hybrid DFT (HSE06) gives the (101̄0) facet of HfZr₂Ru₃ in P3̄m1 (film 11.8 angstroms in thickness) a calculated E_gap of 0.00 eV.

DFT (r2SCAN) gives the (001) facet of Al₂Ge₂O₇ in C2/c (film 4.6 angstroms in thickness) a calculated E_gap of 4.01 eV.

hybrid DFT (HSE06) gives the (101̄0) facet of LaNi₂Ga in P6₃/mmc (film 7.2 angstroms in thickness) a calculated E_gap of 0.00 eV.

hybrid DFT (HSE06) predicts that the (112̄0) facet of Ba₃Au in R3̄m (film 9.2 angstroms in thickness) has a calculated E_gap of 0.00 eV.